Q: What does DD-PBE0 on HSE06 geometries give for the C<sub>B</sub> defect in BN [F-43m, #216] (charge 0, spin 1/2, about C3v symmetry, nucleus: B with 4 N at 1.55 to 1.56 Å, 2.35 Å from the atom with the most spin, mean of 3 alike) (remark: this charge is never the stable one)?
A: The ¹¹B Fermi contact term A<sub>iso</sub> is 17.8 MHz, the A<sub>dip</sub>(¹¹B) (A∥ = A<sub>iso</sub> + 2A_dip) is 1.22 MHz, the ¹¹B quadrupolar coupling constant C<sub>Q</sub> is 0.23 MHz and the Voronoi spin population of the atom is 0.020 electrons.